Simulation summary

With transition-state theory on optB88-vdW//r²SCAN+rVV10, we obtain for the reaction C4H9S* → C4H8 + SH* at a full inhibitor layer of butanethiol (bound by BuSH → C4H9S* + H*; 0.7 per nm²) on dried amorphous SiO2, with strained, exposed Si and 1.4 free OH per nm² (1.45 nm² cell) (remark: r2SCAN+rVV10 missed its lab check on layers' densities and losses; one patch of a glass that a learned potential made; the slab has a lower form) a common logarithm of the net per-site reaction rate in s⁻¹ at 150 °C, competition from other reactions ignored of -11.8, a common logarithm of the net per-site reaction rate in s⁻¹ at 250 °C, competition from other reactions ignored of -6.8, a common logarithm of the net per-site reaction rate in s⁻¹ at 350 °C, competition from other reactions ignored of -3.4 and a common logarithm of the net per-site reaction rate in s⁻¹ at 450 °C, competition from other reactions ignored of -0.9.

With transition-state theory on rev-vdW-DF2//r²SCAN+rVV10, we obtain for the reaction pyrrole → C4H4N* + H* (by C-H scission) on clean Mo(110) (A = 1.12 nm², P = 10 Pa) (remark: this method missed its lab check on sticking probabilities; assumes that the H is carried off) a common logarithm of the net per-site reaction rate in s⁻¹ at 150 °C, competition from other reactions ignored of 4.4, a common logarithm of the net per-site reaction rate in s⁻¹ at 250 °C, competition from other reactions ignored of 4.4, a common logarithm of the net per-site reaction rate in s⁻¹ at 350 °C, competition from other reactions ignored of 4.4 and a common logarithm of the net per-site reaction rate in s⁻¹ at 450 °C, competition from other reactions ignored of 4.4.

Calculations on the reaction N-[C3H7Cl2Si]* + Hf(NMe2)4 → N-Hf(NMe2)3* + [C3H7Cl2Si]NMe2 (Hf(NMe2)4 = tetrakis(dimethylamido)hafnium) at a full inhibitor layer of trichloro(propyl)silane (bound by Si(nPr)Cl3 + H* → SiC3H7Cl2* + HCl; 2.6 per nm²) on amorphous Si3N4 with 4.3 NH2 and 4.3 NH per nm² (1.16 nm² cell, gas at 10 Pa) with transition-state theory on ωB97M-V//r²SCAN+rVV10 (remark: not checked against measurements; from a constrained structure, not a true saddle; its edge-sharing tetrahedra may be unusually reactive; one patch of a glass that a learned potential made; the final products' energy is unknown; the slab has a lower form; with estimated vibrations) yield a common logarithm of the net per-site reaction rate in s⁻¹ at 150 °C, competition from other reactions ignored of -62.5, a common logarithm of the net per-site reaction rate in s⁻¹ at 250 °C, competition from other reactions ignored of -51.8 and a common logarithm of the net per-site reaction rate in s⁻¹ at 350 °C, competition from other reactions ignored of -44.6.

Calculations on the reaction [C4H9O3P]H* + RuO4 → [C4H9O3P]RuO3(OH)* at a full inhibitor layer of butylphosphonic acid (bound by BuPO3H2 → PC4H10O3* + ½ H2; 5.4 per nm²), less one molecule per cell, on clean Cu(111) (A = 1.48 nm², P = 10 Pa) with transition-state theory on r²SCAN+rVV10 (remark: not checked against measurements; from a constrained structure, not a true saddle; its electronic state is in doubt; the adsorbed precursor is ionized, so this holds only at about one per cell; the rate leaves out the wait in a deeper state, so may be far too fast; the reference layer relaxed to a lower form; the top may be a constrained point on the way into the layer; with estimated vibrations) yield a common logarithm of the net per-site reaction rate in s⁻¹ at 150 °C, competition from other reactions ignored of 3.7, a common logarithm of the net per-site reaction rate in s⁻¹ at 250 °C, competition from other reactions ignored of 3.2 and a common logarithm of the net per-site reaction rate in s⁻¹ at 350 °C, competition from other reactions ignored of 2.8.